| formula | space group | case | theory | remark | result |
|---|---|---|---|---|---|
| TiO2 (anatase, 8 f.u. cell, 1 C in place of Ti) | - | stress-free, space group P1, the ideal anatase cell's axes a ≤ b | GGA-PBEsol | not checked against measurements; includes local shifts around the defects | average Ti polar off-centering along a 0.015 Å; average polar displacement of Ti along b 0.011 Å; c component of the average Ti polar displacement 0.022 Å |
| amorphous oxide with a metal composition of In:Ga:Zn = 4:2:3 | - | O atom (bonded to 2 In and 1 Ga; 3.71 Å from the defect) at an O vacancy (charge +2; the missing O was bonded to 2 In and 2 Zn; nearest metals Zn at 2.3 Å, In at 2.5 Å, Zn at 2.6 Å, In at 3.1 Å and In at 3.3 Å) | LAK on r2SCAN geometries | such values missed their lab check; a learned potential made the glass; the sign means little, as η is near 1 | ¹⁷O quadrupolar coupling constant C_Q -3.00 MHz |
| low-density amorphous InGaZnO4 (5.53 g/cm³) | - | O atom (bonded to 1 Ga and 3 Zn; 2.66 Å from the defect) at an O vacancy (charge +2; the missing O was bonded to 2 Ga and 3 Zn; nearest metals Zn at 2.1 Å, Ga at 2.2 Å, Zn at 2.4 Å, Zn at 2.4 Å and Ga at 2.8 Å) | r²SCAN | not checked against measurements; a learned potential made the glass; includes a lasting rearrangement of the glass; without the cell's charged background, about 0.2 eV higher per unit of positive charge; with the core hole its sign may differ | initial-state ΔBE(O 1s) vs. the O mean in the defect-free film 0.67 eV; initial-state chemical shift of the O 1s XPS binding energy from the same atom's defect-free value -0.13 eV |
| PtSi | Pnma | Al incorporated on the Si sublattice | LAK + defect scattering theory | not checked against measurements; the crystal distorts easily, so it may depend on the cell | Δρ_0,avg/c in the dilute limit 2.58 μΩ cm per at.% |